Calculated properties

We ran HSE06 on ordered In0.5Ga0.5N (space group #122) and found that its assured density-of-states mass of the holes in HSE06 is 1.46 mₑ. We ran HSE06 on In3GaP4 (space group P-43m) and found that its assured density-of-states mass of the holes in HSE06 is 0.98 mₑ. We ran HSE06 on ScInTe3 (space group R3m) and found that its assured density-of-states mass of the holes in HSE06 is 0.50 mₑ and its mean hole mass within the layers in HSE06 is 0.252 mₑ. When Dy2GeI2 (space group #166) is calculated with HSE06 (remark: without spin-orbit coupling), the assured density-of-states mass of the holes in HSE06 is 1.44 mₑ.